First-principles data

Compound & Space group & Case & Functional & Remark & Computed bandgap energy [eV] \\
\hline
KMgSbCl6 & P312 & - & HSE06 & - & 4.28 \\
RuPdGa$_{2}$ & - & slab cut parallel to the (110) plane, about 9 Å thick, with Al for the outermost Ga & HSE06 & - & 0.00 \\
monoclinic Nb$_{2}$ZrVB$_{3}$ & #8 & - & HSE06 & - & 0.00 \\
orthorhombic NiPd$_{4}$Ag$_{3}$ & #69 & - & PBEsol & - & 0.00 \\
tetragonal Nb$_{5}$VW$_{4}$ & #123 & (110) face, 9.0 Å film & HSE06 & - & 0.00 \\
Sc2Ru3Al & Cmmm & (010) surface, 6.6 Å film & PBEsol & - & 0.00 \\
In3Sn & I4/mmm & (100) surface, 4.7 Å film & PBEsol & - & 0.00 \\
tetragonal Ir$_{4}$Rh & #87 & (110) face, 12.8 Å film & optB88-vdW & - & 0.00 \\
MgZn$_{3}$Te$_{4}$ & - & slab cut parallel to the (11$\bar{2}$0) plane, about 11 Å thick, with S for the outermost Te & HISS & - & 3.28 \\
tetragonal Hf$_{5}$Ru$_{4}$Ni & #123 & (101) face, 12.5 Å film & r2SCAN+rVV10 & - & 0.00 \\
orthorhombic Mg$_{5}$ZnGa$_{6}$ & #71 & (001) face, 6.3 Å film & LDA & - & 0.00 \\
WMoS3Se & C2/m & sheet, 1 layer & r2SCAN+rVV10 & - & 1.75 \\
K2CdGeSeS3 & Cm & - & mTASK & - & 3.80 \\
monoclinic Ga$_{2}$I$_{3}$ & #14 & - & HSE06 & - & 2.77 \\
monoclinic LaInO$_{3}$ & #11 & (010) face, 8.2 Å film & HISS+SOC & - & 4.71 \\
rhombohedral V$_{3}$N$_{2}$ & #167 & - & PBEsol & - & 0.00 \\
ZrMn6AlIn5 & P-6m2 & - & r2SCAN & - & 0.00 \\
PbTiO3 & P21/m & - & HSE06+D3 & - & 3.21 \\
Zn3HgS2Se2 & C2 & - & HSE06 & - & 2.05 \\
Hg2Zn3Se5 & Imm2 & (100) surface, 8.2 Å film & PBEsol & - & 1.19 \\
orthorhombic AgZn$_{2}$GaO$_{4}$ & #42 & - & HSE06 & - & 1.61 \\
monoclinic MgSbSe$_{2}$I & #12 & - & PBEsol & - & 1.37 \\
rhombohedral Sr$_{4}$HgPb$_{2}$ & #166 & (11$\bar{2}$0) face, 8.5 Å film & r2SCAN & doubtful: the gap is so narrow that the bands may be crossed or inverted & 0.12 \\
trigonal Ba$_{2}$PdSn$_{6}$ & #164 & (10$\bar{1}$0) face, 5.9 Å film & r2SCAN+SOC & - & 0.00 \\